First-principles data

We ran r2SCAN+rVV10 on NbCl5 adsorbate on non-crystalline Al2O3 with an areal density of 7.2 OH groups per nm² (0.90 intact molecules per nm²) (remark: one small patch, and a learned potential made the glass; the surface is metastable, as it has a lower form) and found that its closest bonding distance of adsorbate Nb to surface O is 2.12 angstrom, its shortest O-H···Cl hydrogen bond length, from surface H to acceptor Cl is 2.29 angstrom and its maximum adsorption-induced Nb–Cl bond length change is 0.125 angstrom.
We ran r2SCAN+rVV10 on NbCl5 adsorbed on α-cristobalite SiO2(101) with 2.4 –OSi(CH3)3 and 2.4 –OH per nm² (0.61 intact molecules per nm²) (remark: distant slab atoms move, so it may depend on the cell's size; one of several forms of this termination) and found that its closest bonding distance of adsorbate Nb to surface O is 2.33 angstrom, its shortest O-H···Cl hydrogen bond length, from surface H to acceptor Cl is 2.45 angstrom and its maximum adsorption-induced Nb–Cl bond length change is 0.090 angstrom.